Simulation summary

Formula	Space group	Case	Functional	Remark	Result
(001)-oriented Ni8Sn2Sb surface	Immm	d_slab = 10.9 Å	N12	-	electronic DOS in a window of about ±0.2 eV centered on the Fermi energy 0.727 states/eV per atom
(11-20)-oriented Pd2Te3 surface	R-3m	d_slab = 4.0 Å	DFT-r2SCAN	-	specific surface energy 0.38 J/m²
Sr2Ag2PBi	P3m1	neutral Ag-on-Bi antisite (Ag_Bi), cell size N_atoms = 24	r²SCAN+SOC	-	electronic DOS in a window of about ±0.4 eV centered on the Fermi energy 0.245 states/eV per atom
hexagonal-diamond germanium	P63/mmc	Ni on a lattice site (Ni_Ge), 1 of 48 replaced	DFT-r2SCAN	-	length of lattice vector a 3.969 angstrom; lattice constant c 6.625 angstrom; average of the 4 shortest interatomic distances from the doping site 2.281 angstrom; volume change per atom -0.836 %
ScHfZnIn	P4mm	-	DFT-PBEsol	-	Debye temperature from elastic constants 261.7 K
BaSrUCoO6	F-43m	-	PBEsol+U	doubtful	electronic DOS in a window of about ±0.4 eV centered on the Fermi energy 0.404 states/eV per atom; degree of spin polarisation around EF -83.08 %
Cd3HgSe2Te2	Amm2	-	DFT-PBEsol	-	enthalpy of formation -0.39 eV/atom
Hf3Cr2C2N3	R3m	O incorporated on the N sublattice (O_N) (site 1 of 3), 1 of 12 replaced	DFT-PBEsol	-	length of lattice vector a 3.148 angstrom; lattice constant c 36.59 angstrom; average of the 6 shortest interatomic distances from the doping site 2.307 angstrom; volume change per atom 0.155 %
KNaLi2Ti2Cr2Se8	C2/m	-	DFT-r2SCAN	-	magnetization M 0.50 Bohr magnetons per atom
Ag4Ga4Se7S	P1	-	DFT-PBEsol	-	hole eff. mass (directional harmonic avg.) 0.163 mₑ; Voigt–Reuss–Hill shear modulus 19.16 GPa; Hill-averaged Young's modulus 51.97 GPa; max. Γ phonon freq. (computed cell) 336.3 cm^-1; mixing energy relative to AgGaS2 and AgGaSe2 in the Pna21 structure 0.947 meV/atom; Poisson's ratio νH in the Hill approximation 0.356
ordered In0.5Ga0.5Te	P-3m1	2D sheet, N = 3 layers	HSE06+D3	-	computed lowest direct band-gap energy E_dir 1.432 eV
ScPd2In2	P-3m1	neutral missing In atom (V_In), 30-atom supercell, referenced to the pure elements	DFT-r2SCAN	-	E_form 2.35 eV
sudovikovite (platinum diselenide)	-	Au incorporated on the Pt sublattice (Au_Pt), 1 of 9 replaced	SCAN+rVV10	-	substitutional energy 1.92 eV
CuGaAl	P4/nmm	(100) surface, 10.2 Å film	DFT-PBEsol	-	computed bandgap 0.00 eV
W3MoSe5Te3	P1	S incorporated on the Te sublattice (S_Te) (next to 3 W), 1 of 12 replaced	DFT-HSE06	-	computed max. energy gap near EF 1.415 eV; computed electronic gap between occupied and empty levels 1.415 eV
Rb3Li3Zn2CdS6	F222	-	DFT-r2SCAN	doubtful	hole eff. mass (directional harmonic avg.) 0.861 mₑ
(100)-oriented SrMg2InGe surface	I4mm	d_slab = 4.5 Å	DFT-r2SCAN	-	computed bandgap 0.00 eV
MgLaPd	P-62m	neutral Mg-on-La antisite (Mg_La), 27-atom supercell, referenced to the pure elements	AM05	doubtful: it includes the strain energy of another functional's geometry	E_form 0.92 eV
rhombohedral barium titanate	R3m	Ru incorporated on the Ti sublattice (Ru_Ti), 1 of 9 replaced	DFT-r2SCAN	-	length of lattice vector a 5.667 angstrom; lattice constant c 6.967 angstrom; average of the 6 shortest interatomic distances from the doping site 2.018 angstrom; volume change per atom -0.830 %
NbWMoSe6	Cm	As incorporated on the Se sublattice (As_Se) (site 3 of 6), 1 of 18 replaced	r²SCAN+SOC	-	electronic DOS in a window of about ±0.4 eV centered on the Fermi energy 0.381 states/eV per atom
Mn2Fe5Co	R3m	(11-20) surface, 4.8 Å film	DFT-PBEsol	doubtful	electronic DOS in a window of about ±0.2 eV centered on the Fermi energy 1.155 states/eV per atom; degree of spin polarisation around EF -27.21 %; maximum atom-resolved spin moment 3.366 μB
CaPt4Ge2	P42/mnm	-	DFT-r2SCAN	-	average volume per atom 17.3 Å³/atom
Ta4Nb4Mo	I4/mmm	-	DFT-PBEsol	-	enthalpy of formation -0.05 eV/atom
Sn3GeS3Se5	P3m1	neutral Sn-on-S antisite (Sn_S) (site 1 of 3), cell size N_atoms = 48	r²SCAN+rVV10	-	average outward movement of the atoms coordinating the defect site 0.245 angstrom; largest displacement of a host atom 1.058 angstrom